First-principles data

Task: estimate the PET-MAD-S 1.6 (machine-learned potential) result for LiF2H (R-3m).
Answer: heat of formation -2.46 eV/atom
In experiments on it, the formation enthalpy is -225.22 kcal/mol, or -2.4416 eV/atom (298 K).

Q: What does r²SCAN give for WAu5 (Cmmm)?
A: The heat of formation is 0.40 eV/atom.